formula; symmetry; case; functional; result
CmAs(001) surface; Fm-3m; 5.8 Å thick film; r²SCAN; calculated band gap 0.0 eV
YPdSn; P-62m; Zr substitutional on Y, Zr doping level: 11.1%; r²SCAN; "lattice constant a 7.477 Å; lattice constant c 3.988 Å; mean distance from the doped site to its 11 nearest neighbours 3.099 Å; change in volume per atom -1.089 %"
C15 NbCr2; -; -; LDA; density of states within about 0.4 eV of the Fermi level 1.166 states/eV per atom
FeNi6Ge; P4/mmm; neutral vacant Ni site (next to 4 Fe and 8 Ni), supercell size: 32 atoms, reference: pure elements; PBEsol; defect formation energy 2.0 eV